Calculated properties

GGA-PBEsol predicts that MgCd2PAs in P3m1 has a volume of 21.0 Å³ per atom. GGA-PBEsol gives Zr6CN5 in Cmmm, No. 65 an energy of formation of -1.82 eV per atom. GGA-PBEsol gives a (110)-oriented film of In (approximately 13 Å thick, with Ag on the outermost In sites) a work function of 4.26 eV. rSCAN gives the (10-10) surface of wurtzite GaAs in P63mc (3.5 Å film) an electron affinity of 3.51 eV. Experimentally, GaAs (cubic, F-43m) has an electron affinity of 4.07 eV. r²SCAN predicts that the Mn-Pt-Ni compound MnPtNi6 in P4/mmm, No. 123 has a density of states within about 0.4 eV of the Fermi level of 0.927 states/eV per atom, a spin polarisation near the Fermi level of -61.05 % and a largest spin moment on one atom of 3.611 μB. revTPSS gives the (100) surface of Cd2SeS in Pmn21 (8.6 Å film) an ionization potential of 5.89 eV. r2SCAN+rVV10 gives the (111) face of L12 AlFe3 in Pm-3m, No. 221 (film thickness 4.2 Å) a theoretical band gap of 0.00 eV. Measurements on bulk AlFe3 (Fm-3m) find a band gap of 0 eV (metallic, no gap). GGA-PBEsol gives the (11-20) face of ordered Mg0.5Zn0.5O in P3m1, No. 156 (film thickness 9.8 Å) an ionization potential of 5.76 eV.